{"compound": "K4Au7Ge2 (potassium gold germanide)", "space_group": "R-3m", "system": "Si atom occupying a Ge lattice site, 1 in 4", "method": "PBEsol", "substitutional energy [eV]": -0.21}
{"compound": "intermetallic AuInBi", "space_group": "C2/m", "system": "As atom occupying a Bi lattice site, 1 in 8", "method": "r2SCAN-L", "remark": "doubtful: it includes the strain energy of another functional's geometry", "substitutional energy [eV]": 0.46}
{"compound": "famatinite Cu3SbS4", "space_group": "I-42m", "system": "Pd atom occupying a Sb lattice site, 1 in 4", "method": "HSE06", "remark": "doubtful: it includes the strain energy of another functional's geometry", "substitutional energy [eV]": 1.70}
{"compound": "A15 IrNb3", "system": "Pb atom occupying an Ir lattice site, 1 in 8", "method": "r2SCAN", "substitutional energy [eV]": 2.69}
{"compound": "Al4Zr2C5 (aluminum zirconium carbide)", "space_group": "R-3m", "system": "N atom occupying a C lattice site (next to 5 Al), 1 in 15", "method": "PBEsol", "substitutional energy [eV]": -3.45}
{"compound": "Zr3Te (zirconium telluride)", "space_group": "P4/mmm", "system": "Se atom occupying a Te lattice site, 1 in 8", "method": "r2SCAN+SOC", "substitutional energy [eV]": -0.24}
{"compound": "Ca4Rh3H12 (calcium rhodium hydride)", "space_group": "Im-3m", "system": "F atom occupying a H lattice site (1-fold site), 1 in 24", "method": "r2SCAN", "substitutional energy [eV]": -3.75}
{"compound": "Zn2SiO4", "space_group": "I-42d", "system": "V substituting for Si, 1 in 4", "method": "HSE06", "substitutional energy [eV]": 1.40}
{"compound": "B2 PdMn", "system": "Sn atom occupying a Pd lattice site, 1 in 16", "method": "PBEsol", "remark": "not the ground state; doubtful", "substitutional energy [eV]": 0.53}
{"compound": "KCu2NbSe4", "space_group": "Pm", "system": "As substituting for Se (next to 1 Cu and 1 Nb), 1 in 16", "method": "r2SCAN", "substitutional energy [eV]": 2.01}
{"compound": "intermetallic Ca3Mg2Ag", "space_group": "P4/mmm", "system": "In atom occupying a Mg lattice site, 1 in 8", "method": "vdW-DF-cx", "remark": "doubtful: it includes the strain energy of another functional's geometry", "substitutional energy [eV]": -0.97}
{"compound": "PdNi2Ge2", "space_group": "P1", "system": "Au substituting for Pd (12-fold site), 1 in 6", "method": "PBEsol", "substitutional energy [eV]": 1.05}
{"compound": "Li3TaO4 (lithium tantalum oxide)", "space_group": "P2/c", "system": "Mg atom occupying a Li lattice site (site 3 of 3), 1 in 12", "method": "LDA", "remark": "doubtful: it includes the strain energy of another functional's geometry", "substitutional energy [eV]": 1.07}
{"compound": "ScMn4Al8", "space_group": "C2/m", "system": "Zn substituting for Al (12-fold site), 1 in 16", "method": "PBEsol", "substitutional energy [eV]": 0.59}
{"compound": "intermetallic Ta15W", "space_group": "Pm-3m", "system": "vanadium atom occupying a Ta lattice site (site 1 of 4), 1 in 30", "method": "r2SCAN+SOC", "substitutional energy [eV]": 0.31}
{"compound": "CaCuO2", "space_group": "P4/mmm", "system": "Sc substituting for Ca, 1 in 8", "method": "SOGGA", "substitutional energy [eV]": -1.50}
{"compound": "HfNi2Si2 (hafnium nickel silicide)", "space_group": "I4/mmm", "system": "Pb atom occupying a Hf lattice site, 1 in 5", "method": "PET-OMat-S (machine-learned potential)", "substitutional energy [eV]": 4.17}
{"compound": "ordered W0.2Mo0.8N", "space_group": "P-6m2", "system": "P atom occupying a N lattice site (site 3 of 3), 1 in 20", "method": "LDA", "remark": "doubtful: it includes the strain energy of another functional's geometry", "substitutional energy [eV]": 2.37}
{"compound": "Mg3Si2 (magnesium silicide)", "space_group": "P4/mbm", "system": "Ge atom occupying a Si lattice site, 1 in 16", "method": "HSE06", "substitutional energy [eV]": -0.24}
{"compound": "Al2Ag2STe3", "space_group": "C2", "system": "As atom occupying a S lattice site, 1 in 4", "method": "PBEsol", "substitutional energy [eV]": 1.83}
{"compound": "TiTaGe (titanium tantalum germanide)", "space_group": "I4/mmm", "system": "Nb atom occupying a Ta lattice site, 1 in 10", "method": "HSE06", "substitutional energy [eV]": -0.23}
{"compound": "Ta4FeP (tantalum iron phosphide)", "space_group": "P4/mcc", "system": "Pt atom occupying a Fe lattice site, 1 in 4", "method": "r2SCAN", "substitutional energy [eV]": -1.15}
{"compound": "Sr2AlO3H", "space_group": "I4mm", "system": "Ga substituting for Al, 1 in 9", "method": "PBEsol", "substitutional energy [eV]": 2.87}
{"compound": "Fe11Si5", "space_group": "Pm-3m", "system": "Ir substituting for Si (site 3 of 3), 1 in 10", "method": "PBEsol", "substitutional energy [eV]": 2.33}
{"compound": "HgGeF6", "space_group": "R-3", "system": "Ag substituting for Hg, 1 in 4", "method": "r2SCAN+D3(BJ)-ATM", "substitutional energy [eV]": 1.42}
{"compound": "PtCoO2 (platinum cobalt oxide)", "space_group": "R-3m", "system": "Cd atom occupying a Co lattice site, 1 in 7", "method": "r2SCAN+rVV10", "substitutional energy [eV]": 2.82}
{"compound": "LiMnO4 (lithium manganese oxide)", "space_group": "Cmcm", "system": "Mg atom occupying a Li lattice site, 1 in 8", "method": "AM05", "remark": "doubtful: it includes the strain energy of another functional's geometry", "substitutional energy [eV]": -1.81}
{"compound": "intermetallic Sr3MgAl8", "space_group": "R3m", "system": "Tl atom occupying an Al lattice site (site 2 of 4), 1 in 32", "method": "r2SCAN+D3(BJ)+SOC", "remark": "doubtful: it includes the strain energy of another functional's geometry", "substitutional energy [eV]": 0.02}
{"compound": "Heusler Ga2RhLi", "system": "Pd atom occupying a Rh lattice site, 1 in 8", "method": "PET-OMat-S (machine-learned potential)", "substitutional energy [eV]": 0.03}
{"compound": "A15 IrCr3", "system": "Sn atom occupying an Ir lattice site, 1 in 8", "method": "PBEsol", "substitutional energy [eV]": 1.18}
{"compound": "La2Rh4AgAs3 (lanthanum rhodium silver arsenide)", "space_group": "C222", "system": "Pt atom occupying a Rh lattice site (site 2 of 3), 1 in 12", "method": "PBEsol", "substitutional energy [eV]": 0.38}
{"compound": "corundum-type Ga2O3", "system": "Bi atom occupying a Ga lattice site, 1 in 16", "method": "r2SCAN", "substitutional energy [eV]": 4.13}